{"compound": "clean α-Al2O3(0001) surface", "system": "C atom (bonded to 3 H and Al, and to Al of the surface) of intact adsorbed AlMeCl2, surface coverage 0.73 nm⁻²", "method": "HSE06 ΔSCF on r2SCAN+rVV10 geometries", "remark": "its lab check passed, but had no case like this", "C 1s BE (vs. E_vac of the adsorbate-free surface, one-point calibration to experiment) [eV]": 289.58}
{"compound": "Mo(110) with half a monolayer of O adsorbed at three-fold hollows in a (2×1) pattern", "system": "C atom (in C8H21N2Si; bonded to N and 3 C; one of 2 alike) of reacted SiH2(NHtBu)2 (split into C8H21N2Si (on O) and H (on Mo)), surface coverage 0.55 nm⁻²", "method": "r2SCAN ΔSCF on r2SCAN+rVV10 geometries", "remark": "its lab check passed, but had no case like this; other products may be lower", "C 1s BE (vs. EF, one-point calibration to experiment) [eV]": 286.33}
{"compound": "HfO2(-111) (monoclinic, hydroxylated, 2.3 terminal OH + 2.3 bridging OH + 2.3 H2O per nm²)", "system": "C atom (bonded to 2 H, N and C; one of 4 alike) of intact adsorbed Hf(NEtMe)4, surface coverage 0.76 nm⁻²", "method": "r2SCAN ΔSCF on r2SCAN+rVV10 geometries", "remark": "its lab check passed, but had no case like this; at best metastable, as a reacted form is lower; a bond of the surface opens", "C 1s BE (vs. E_vac of the adsorbate-free surface, one-point calibration to experiment) [eV]": 290.01}
{"compound": "(101)-oriented α-cristobalite SiO2 with surface concentrations of 2.4 × 10¹⁴ OSi(CH3)3/cm² and 2.4 × 10¹⁴ OH/cm²", "system": "C atom (in a molecule with no bond to the surface; bonded to 3 F and C) of intact adsorbed CF3COOH, surface coverage 0.61 nm⁻²", "method": "HSE06 ΔSCF on r2SCAN+rVV10 geometries", "remark": "its lab check passed, but had no case like this; one of several forms of this termination; at best metastable, as a reacted form is lower", "C 1s BE (vs. E_vac of the adsorbate-free surface, one-point calibration to experiment) [eV]": 298.17}
{"compound": "bare β-Si3N4(0001)", "system": "C atom (bonded to 3 H and C; C-C 1.51 Å) of intact adsorbed GaEt3, coverage 0.67 per nm²", "method": "PBEsol ΔSCF on r2SCAN+rVV10 geometries", "remark": "its lab check passed, but had no case like this; the surface is metastable, as it has a lower form; partly dissociated, with a bond stretched by over 18%; at best metastable, as a reacted form is lower", "C 1s BE (vs. E_vac of the adsorbate-free surface, one-point calibration to experiment) [eV]": 291.17}
{"compound": "structurally distorted (100)-oriented cubic TaN with a bare surface", "system": "C atom (bonded to H and 2 C, and to Ta of the surface; C-C 1.36 to 1.47 Å, C-surface Ta 2.85 Å; one of 2 alike) of intact adsorbed MgCp2, surface coverage 0.65 nm⁻²", "method": "PBEsol ΔSCF on r2SCAN+rVV10 geometries", "remark": "its lab check passed, but had no case like this; the thin slab distorts; the surface is metastable, as it has a lower form; partly dissociated, with a bond stretched by over 18%; the slab is probably too thin, so it may be 0.4 eV off", "C 1s BE (vs. EF, one-point calibration to experiment) [eV]": 284.59}
{"compound": "bare m-ZrO2(-111) surface", "system": "C atom (bonded to 3 H and Ga, and to Zr of the surface) of intact adsorbed GaMe3, surface coverage 0.75 nm⁻²", "method": "HSE06 ΔSCF on r2SCAN+rVV10 geometries", "remark": "its lab check passed, but had no case like this", "C 1s BE (vs. E_vac of the adsorbate-free surface, one-point calibration to experiment) [eV]": 288.58}
{"compound": "H/Si0.5Ge0.5(100)-(2×1) with two H per dimer, one on each atom", "system": "C atom (in C6H18AlN3; bonded to 3 H and N; C-N 1.49 Å; one of 2 alike) of reacted Al(NMe2)3 (inserted into a surface Ge-Si bond), surface coverage 0.82 nm⁻²", "method": "PBEsol ΔSCF on r2SCAN+rVV10 geometries", "remark": "its lab check passed, but had no case like this; one random arrangement of the alloy; other products may be lower", "C 1s BE (vs. E_vac of the adsorbate-free surface, one-point calibration to experiment) [eV]": 290.52}
{"compound": "Ru(0001), with a quarter layer of O in hcp hollows (2×2)", "system": "C atom (bonded to H, 2 C and Mo, and to Ru of the surface) of intact adsorbed Mo(C6H6)2, coverage 0.99 per nm²", "method": "PBEsol ΔSCF on r2SCAN+rVV10 geometries", "remark": "its lab check passed, but had no case like this; partly dissociated, with a bond stretched by over 18%; at best metastable, as a reacted form is lower; a bond of the surface opens", "C 1s BE (vs. EF, one-point calibration to experiment) [eV]": 284.59}
{"compound": "adsorbate-free Cu(111)", "system": "C atom (in CH3; bonded to 3 H, and to 3 Cu of the surface) of the adsorbed product of the step InMe3 → InMe2* + Me*, surface coverage 1.14 nm⁻²", "method": "RPBE ΔSCF on r2SCAN+rVV10 geometries", "remark": "its lab check passed, but had no case like this; the product may have lower forms", "C 1s BE (vs. EF, one-point calibration to experiment) [eV]": 283.70}
{"compound": "bare C54-TiSi2(001)", "system": "C atom (bonded to H and 2 C, and to Ti of the surface; one of 4 alike) of intact adsorbed HfCp(NMe2)3, coverage 0.64 per nm²", "method": "PBEsol ΔSCF on r2SCAN+rVV10 geometries", "remark": "its lab check passed, but had no case like this; the thin slab distorts; the surface is metastable, as it has a lower form; partly dissociated, with a bond stretched by over 18%; at best metastable, as a reacted form is lower", "C 1s BE (vs. EF, one-point calibration to experiment) [eV]": 284.62}
{"compound": "bare anatase TiO2(101)", "system": "C atom (bonded to 3 H and C) of intact adsorbed acetic acid, coverage 0.86 per nm²", "method": "HSE06 ΔSCF on r2SCAN+rVV10 geometries", "C 1s BE (vs. E_vac of the adsorbate-free surface, one-point calibration to experiment) [eV]": 291.24}